GaAl2P3 (P63mc)
functional: r²SCAN
calculated max. energy gap near E_F: 1.828 eV
calculated energy gap between occupied and unoccupied states: 1.828 eV

Ga₆NP₃As₂ (Pm), Zn on the Ga site (ZnGa) (site 5 of 6), 1/12 substitution
functional: HSE06
calculated max. energy gap near E_F: 0.555 eV
calculated energy gap between occupied and unoccupied states: 0.000 eV

MgCdSTe (P3m1)
functional: r²SCAN
calculated max. energy gap near E_F: 0.934 eV
calculated energy gap between occupied and unoccupied states: 0.934 eV

HgZn₂Se₃ (Cc), S on the Se site (SSe) (site 2 of 3), 1/18 substitution
functional: DSH
calculated max. energy gap near E_F: 1.839 eV
calculated energy gap between occupied and unoccupied states: 1.839 eV

In₂STe₂ (Fdd2)
functional: LDA
calculated max. energy gap near E_F: 0.922 eV
calculated energy gap between occupied and unoccupied states: 0.922 eV

Ba2GaNbO6 (P4/mmm), F substituting for O (next to 1 Ga and 1 Nb), 1 in 24
functional: LC-ωPBE
remark: doubtful: the k-mesh, or the interpolation on it, may be too coarse
calculated max. energy gap near E_F: 2.942 eV
net spin magnetization integrated over the cell: 0.500 μ_B
maximum spin magnetic moment on a single atom: 0.220 μ_B

Sr₂SnSe₄ (Ama2), Bi on the Se site (BiSe) (4-fold site), 1/16 substitution
functional: r2SCANh
calculated max. energy gap near E_F: 1.260 eV
calculated energy gap between occupied and unoccupied states: 1.260 eV
net spin magnetization integrated over the cell: 1 μ_B
maximum spin magnetic moment on a single atom: 0.335 μ_B

NiAs-type magnesium selenide
functional: HSE06
calculated max. energy gap near E_F: 3.354 eV
calculated energy gap between occupied and unoccupied states: 3.354 eV
experiment: MgSe (zincblende, F-43m): band gap 4.0 eV

chalcopyrite copper gallium telluride (I4̄2d)
functional: CAM-B3LYP
calculated max. energy gap near E_F: 3.586 eV
calculated energy gap between occupied and unoccupied states: 3.586 eV
experiment: band gap 1.18 eV (chalcopyrite)

Ag₂PdO₂ (C2/m)
functional: HSE06
calculated max. energy gap near E_F: 1.572 eV
calculated energy gap between occupied and unoccupied states: 1.572 eV

RbTlO (C2/m)
functional: RS-DDH
calculated max. energy gap near E_F: 2.612 eV
calculated energy gap between occupied and unoccupied states: 2.612 eV

Ba2LaRuO6 (P-1), As substituting for O (site 3 of 3), 1 in 18
functional: r²SCAN
remark: not the ground state
calculated max. energy gap near E_F: 0.640 eV
calculated energy gap between occupied and unoccupied states: 0.000 eV

CaBi₂O₄ (C2/m), Sb on the Bi site (SbBi), 1/8 substitution
functional: GW (G₀W₀@HSE06)
calculated max. energy gap near E_F: 3.214 eV
calculated energy gap between occupied and unoccupied states: 3.214 eV

Pb3Zr2TiO9 (Amm2), neutral Zr vacancy, 30-atom cell
functional: HISS
calculated max. energy gap near E_F: 2.608 eV
calculated energy gap between occupied and unoccupied states: 2.608 eV

Rb2KTlBr4 (P2/m), neutral K-on-Rb antisite (site 2 of 2), 32-atom cell
functional: HSE06
calculated max. energy gap near E_F: 4.734 eV
calculated energy gap between occupied and unoccupied states: 4.734 eV

NaCl-type gallium nitride, Al on the Ga site (AlGa), 6.25% Al doping
functional: PBEsol
calculated max. energy gap near E_F: 0.617 eV
calculated energy gap between occupied and unoccupied states: 0.617 eV
experiment: undoped GaN (wurtzite, P63mc): band gap 3.4 eV (at Γ)